| Crystal | Space group | Case | Method | Basal-plane ρλ [10⁻¹⁶ Ω m²] | ρλ along the c-axis [10⁻¹⁶ Ω m²] |
|---|---|---|---|---|---|
| ScHfZnCd | P4mm | on the lattice of ScHfZnIn | r2SCAN | 17.05 | 15.46 |
| WPtNi2 | #119 | - | r2SCAN | 8.932 | 29.16 |
| Hf2NiAu | #99 | with the lattice vectors of Ti2NiAu | PBEsol | 11.08 | 14.84 |
| CoIn2 | #123 | - | r2SCAN | 8.960 | 18.84 |